Q: What does transition-state theory on r²SCAN+rVV10 give for the reaction Al-O + H2O → Al-OH + H-O of one molecule with one Al-O bond in amorphous-phase HfAl2O5 (reaction at Al in 4-fold O coordination, cleaving a representative 1.77 Å bond to O that is linked to 2 Al and 1 Hf at 113° and 142° to the cleaved bond) (remark: not checked against measurements; a learned potential made the glass; other bonds change too; the search is unsure in glasses with a metal; rough, as the saddle's unstable mode wasn't resolved; the attacked bond doesn't fully break; a higher saddle may lie on the way; no tunnelling or back reaction)?
A: The log10 per-bond rate (s⁻¹, equilibrated with 1 bar of gas, 400 °C) is -4.6 and the log10 per-bond rate (s⁻¹, equilibrated with 1 bar of gas, 900 °C) is -0.6.

Task: estimate the transition-state theory on r²SCAN+rVV10 result for the reaction Si-O + H2O → Si-OH + H-O of one molecule with one Si-O bond in amorphous-phase Hf2Si2O5N2 (single typical site: bond length 1.59 Å, Si under attack with 3 O and 1 N neighbors, departing O with 2 Si neighbors and a bond angle of 171°) (remark: not checked against measurements; a learned potential made the glass; other bonds change too; may be several orders of magnitude too high; the search is unsure in glasses with a metal; the highest of 2 saddles; rough, as the saddle's unstable mode wasn't resolved; the attacked bond doesn't fully break; a higher saddle may lie on the way; no tunnelling or back reaction).
Answer: log10 per-bond rate (s⁻¹, equilibrated with 1 bar of gas, 25 °C) -34.4

Q: What does transition-state theory on r²SCAN+rVV10 give for the reaction Si-C + NH3 → Si-NH2 + H-C of one molecule with one Si-C bond in H-free amorphous silicon oxycarbide with 9 at.% C (Si42C10O64 model) (at a representative 1.89 Å Si–C bond, with the attacked Si coordinated by 3 O and 1 C, and the leaving C by 4 Si at 107°, 114° and 117° to that bond) (remark: not checked against measurements; the glass is a bond-switching model; other bonds change too; no tunnelling or back reaction)?
A: The log10 per-bond rate (s⁻¹, equilibrated with 1 bar of gas, 400 °C) is -17.3 and the log10 per-bond rate (s⁻¹, equilibrated with 1 bar of gas, 900 °C) is -8.0.

Task: estimate the transition-state theory on r²SCAN+rVV10 result for the reaction Mg-O + H2O → Mg-OH + H-O of one molecule with one Mg-O bond in amorphous-phase MgSiO3 (for one 1.99 Å bond chosen as representative, with 5 O around the Mg under attack and 1 Si plus 2 Mg around the leaving O, at 121° and 145° to the bond) (remark: not checked against measurements; a learned potential made the glass; other bonds change too; may be several orders of magnitude too high; the search is unsure in glasses with a metal; rough, as the saddle's unstable mode wasn't resolved; the attacked bond doesn't fully break; the product is barely a minimum; no tunnelling or back reaction).
Answer: log10 per-bond rate (s⁻¹, equilibrated with 1 bar of gas, 25 °C) -4.0

Task: estimate the transition-state theory on r²SCAN+rVV10 result for the reaction Si-O + H2O → Si-OH + H-O of one molecule with one Si-O bond in amorphous-phase Al2SiO5 (attack at the Si of one SiO4 unit, 1.6 Å bond taken as typical, leaving O shared by 2 Si with a bridging angle of 137°) (remark: not checked against measurements; a learned potential made the glass; other bonds change too; the search is unsure in glasses with a metal; rough, as the saddle's unstable mode wasn't resolved; the attacked bond doesn't fully break; a higher saddle may lie on the way; no tunnelling or back reaction).
Answer: log10 per-bond rate (s⁻¹, equilibrated with 1 bar of gas, 400 °C) -8.1 and log10 per-bond rate (s⁻¹, equilibrated with 1 bar of gas, 900 °C) -2.8

Task: estimate the transition-state theory on r²SCAN+rVV10 result for the reaction Al-O + NH3 → Al-NH2 + H-O of one molecule with one Al-O bond in amorphous-phase Zr2Al2O7 (single site chosen for a low-energy product: bond length 1.79 Å, Al under attack bound to 4 O, departing O bound to 2 Al and 1 Zr with angles of 112° and 135° to that bond) (remark: not checked against measurements; a learned potential made the glass; other bonds change too; may be several orders of magnitude too high; the search is unsure in glasses with a metal; rough, as the saddle's unstable mode wasn't resolved; the attacked bond doesn't fully break; no tunnelling or back reaction).
Answer: log10 per-bond rate (s⁻¹, equilibrated with 1 bar of gas, 25 °C) -28.8

Q: What does transition-state theory on r²SCAN+rVV10 give for the reaction Si-O + NH3 → Si-NH2 + H-O of one molecule with one Si-O bond in amorphous-phase Si2N2O (single typical site: bond length 1.61 Å, Si under attack with 3 O and 1 N neighbors, departing O with 2 Si neighbors and a bond angle of 122°) (remark: not checked against measurements; a learned potential made the glass; other bonds change too; the attacked bond doesn't fully break; no tunnelling or back reaction)?
A: The log10 per-bond rate (s⁻¹, equilibrated with 1 bar of gas, 400 °C) is -17.8 and the log10 per-bond rate (s⁻¹, equilibrated with 1 bar of gas, 900 °C) is -8.2.

Task: estimate the transition-state theory on r²SCAN+rVV10 result for the reaction Zr-O + H2O → Zr-OH + H-O of one molecule with one Zr-O bond in amorphous ZrO2 (at one 2.02 Å bond picked as typical, with the attacked Zr bonded to 7 O, and the leaving O to 3 Zr at angles of 107° and 145° to the bond) (remark: not checked against measurements; a learned potential made the glass; other bonds change too; may be several orders of magnitude too high; the search is unsure in glasses with a metal; rough, as the saddle's unstable mode wasn't resolved; the attacked bond doesn't fully break; no tunnelling or back reaction).
Answer: log10 per-bond rate (s⁻¹, equilibrated with 1 bar of gas, 25 °C) -18.8